Computed values

* bare Mo(110), reaction AlEt3 → C6H14Al* + H* (by C-H scission; AlEt3 = triethylaluminium), 1.12 nm² cell: optB88-vdW//r2SCAN+rVV10 (remark: not checked against measurements) reaction energy from the separated reactants to the adsorbed products, with the surface annealed -2.99 eV
* cyclo[C(CH2CH3)(O)CHCHCHCHCH](ads) + O(ads) → cyclo[C(CH2CH3)(O)CHCCHCHCH](ads) + OH(ads) on Ru(0001): rev-vdW-DF2 (remark: not checked against measurements) ΔrE for separately adsorbed species 1.03 eV
* dried amorphous SiO2 surface exposing strained Si sites (free OH density 1.4 nm⁻²), reaction SiH3Cl → SiH3* + Cl*, 1.45 nm² cell: r2SCAN+rVV10 (remark: not checked against measurements; one patch of a glass that a learned potential made; the slab has a lower form) reaction energy to the adsorbed products, relative to the separated reactants -3.02 eV
* amorphous HfO2 with 6.7 OH per nm², reaction [C2H5O]* + HfCp(NMe2)3 → NMe2* + [C2H5O]Hf(C5H5)(NMe2)2 (HfCp(NMe2)3 = (cyclopentadienyl)tris(dimethylamido)hafnium) at a full inhibitor layer of ethanol (bound by EtOH + OH* → C2H5O* + H2O; 5.9 per nm²), 1.19 nm² cell: r2SCAN+rVV10 (remark: not checked against measurements; one patch of a glass that a learned potential made) ΔEr for non-interacting reactants going to non-interacting products 0.58 eV
* SiH3SiH2SiH2* → SiH3SiH2* + SiH2* on Ni/Si-terminated NiSi(111): optB88-vdW//rev-vdW-DF2 (remark: not checked against measurements) ΔrE for separately adsorbed species -0.67 eV
* cyclo[C(CHCH)CHCHCHCH](ads) + O(ads) → cyclo[C(CHCH)CCHCHCH](ads) + OH(ads) on Rh(211): optB88-vdW//rev-vdW-DF2 (remark: not checked against measurements) ΔrE for separately adsorbed species -0.11 eV
* otherwise hydrogen-covered, 2×1-reconstructed (001) surface of silicon, reaction Ga(C2H5)2* → GaH(C2H5)* + C2H4(g) (β-hydride elimination; the group's β H atom goes to the Ga atom that bore the alkyl) at the two atoms of one dimer (Si-Ga(C2H5)2 and Si-H), 2.36 nm² cell: HSE06-D3(BJ)//r2SCAN+rVV10 with a CCSD(T) cluster correction (remark: not checked against measurements) E(separated products) − E(initial state) 1.39 eV
* the reaction CH3Cl* → CH3* + Cl* on Si-terminated C54-TiSi2(111): r2SCAN+rVV10//rev-vdW-DF2 (remark: not checked against measurements) ΔrE for separately adsorbed species -1.39 eV
* elementary step CCCCC(ads) → CCCC(ads) + C(ads) on tetragonal WSi2(112) with Si termination: r2SCAN+rVV10//rev-vdW-DF2 (remark: not checked against measurements; the surface itself rearranges) ΔrE for separately adsorbed species 0.92 eV
* SiI3OC(CH3)(CHC(CH3)(O))_ads → acac_ads + SiI3_ads on PtSi(011) (Si termination, b < a < c), acac: acetylacetonate: RPBE//rev-vdW-DF2 (remark: not checked against measurements; a lower, chelated state may have been missed; a pose with a barely broken bond is lower) ΔrE for separately adsorbed species -0.65 eV
* CHNH2(a) → CNH2(a) + H(a) on the W(110) facet: RPBE//rev-vdW-DF2 (remark: not checked against measurements) ΔrE for separately adsorbed species -0.60 eV